bare hexagonal La2O3(0001), O atom (bonded to H and C, and to La of the surface; donating an H bond to O) of intact adsorbed iPrOH, coverage 0.83 per nm² | r²SCAN+rVV10 | length of the O–H bond 1.00 angstrom | length of the O–C bond 1.43 angstrom | d(O–La_surf) 2.66 angstrom | H···A contact length of the donated hydrogen bond (A = O) 1.66 angstrom | z coordinate relative to the highest non-hydrogen atom of the slab without adsorbate 2.0 angstrom